Q: What does r²SCAN give for Pd9Au2In in P4/mmm, #123?
A: The volume is 15.7 Å³ per atom.

Task: estimate the r2SCAN+rVV10 result for LaGaSe3 in C2/m, #12.
Answer: volume 26.3 Å³ per atom

Q: What does r²SCAN give for Ca3NiZn2 in Pnma, #62?
A: The volume is 25.0 Å³ per atom.

Task: estimate the r2SCAN+rVV10 result for Cs3ScNp2S6 in C2/m, #12.
Answer: volume 28.7 Å³ per atom